{"formula": "double perovskite Ba₂MnWO₆", "case": "start: HSE06", "xc": "spin-polarised G₀W₀@HSE06", "energy of the lowest unoccupied d state relative to the CBM (G0W0 on HSE06) [eV]": 0.00}
{"formula": "orthorhombic SnVO₄", "sg": "Cmmm, #65", "case": "start: HSE06", "xc": "spin-polarised G₀W₀@HSE06", "energy of the lowest unoccupied d state relative to the CBM (G0W0 on HSE06) [eV]": 0.00}